First-principles data

gas-phase reaction InBr3(NH2Me) → InBr3 + MeNH2 | a collision-limit estimate on ωB97M-V//PBE0-D3(BJ) (remark: not checked against measurements) | log10 of an upper bound on the high-pressure rate constant in s⁻¹ at 200 °C: 3.8 | log10 of an upper bound on the high-pressure rate constant in s⁻¹ at 300 °C: 6.3 | log10 of an upper bound on the high-pressure rate constant in s⁻¹ at 400 °C: 8.0
3R-molybdenum disulfide, As interstitial | r2SCAN+rVV10 with HSE06 band edges (remark: a lower state may be missing; a further charge may be stable) | lower end of the stable charge-state range: -1 e
fluorinated α-Al₂O₃(0001) with 15.3 F/nm², ligand transfer F* + HCOOH → HCOO* + HF, which hands HCOO to a top Al atom (originally bonded to 3 O and 3 F), surface unit cell of 1.37 nm² | r2SCAN+rVV10 (remark: the ligand ends on another atom) | ΔZPE of reaction (separated reactants → separated products): -0.08 eV
glassy ZrO₂, reaction Zr-O + H2 → Zr-H + H-O of one molecule with one Zr-O bond, attack on the Zr of an ZrO7 unit at one 2.01 Å bond chosen for a low saddle point, leaving O shared by 2 Zr with a bridging angle of 150° | rev-vdW-DF2 on r2SCAN+rVV10 geometries (remark: barely checked against measurements; a learned potential made the glass; other bonds change too; probably about 0.2 eV too low, to judge by coupled cluster on molecules; the search is unsure in glasses with a metal; the attacked bond doesn't fully break) | transition state energy ETS (referenced to the free gas and pristine glass): 0.93 eV | activation energy relative to the molecule's lowest-energy state next to the bond: 0.61 eV
Si–O bond cleavage by aqueous NH₂O⁻ in the low-k organosilicate cluster model Si(CH₃)₃-OSiH₃, associative attack at 1 molar etchant, with 3 more water molecules included explicitly | ωB97M-V/SMD//B3LYP-D4 (remark: this method missed its lab check) | ΔG‡ at 25 °C (maximum rise in G from the reactants or any prior minimum): 53.9 kJ mol⁻¹ | log10 of the pseudo-first-order Eyring rate constant per bond in s⁻¹ at 25 °C and 1 mol/L etchant: 3.4 | log_10 of the per-bond second-order Eyring rate constant (M⁻¹ s⁻¹) at 25 °C in the dilute limit: 3.4
pseudomorphic Al0.25Ga0.75N on GaN(0001), N atom (bonded to 1 Al at 1.90 Å and 3 Ga at 1.92 to 1.99 Å; 2.3 Å from the defect's centre; 6.2 Å into the Al0.25Ga0.75N from the interface at the Ga face (0001) of GaN) at interstitial H (charge -1; 4.8 Å into the Al0.25Ga0.75N from the interface at the Ga face (0001) of GaN) in a stack | r2SCAN ΔSCF on HSE06 geometries (remark: atoms' shifts narrowly missed their lab check; one small model of the interface; the alloy is an ordered stand-in; includes this model's interface dipole) | ΔBE(N 1s) vs. the interior average of defect-free GaN: -0.59 eV
Si(100)-(2×1), with one H on each dimer atom, band of the C-H stretch of CH2 bonded to C and N (the higher in wavenumber of 2 such; one mode per cell) at the reacting site after the step Si-H* + Hf(NEtMe)4 → Si-NEtMe* + HfH(NEtMe)3, 1.2 nm² cell | PBEsol (remark: not checked against measurements; the product may have lower forms; rough, from few k-points) | infrared band strength per cell, summed over the two in-plane axes: 9.8 km/mol
the gas-phase dissociative ionization e⁻ + Ti(NMe2)2(OH) → Ti(NMe2)2 + OH⁺ + 2 e⁻ | B2GP-PLYP-D3(BJ)//ωB97X-D3(BJ) (remark: not checked against measurements) | thermodynamic threshold energy at 0 K: 18.24 eV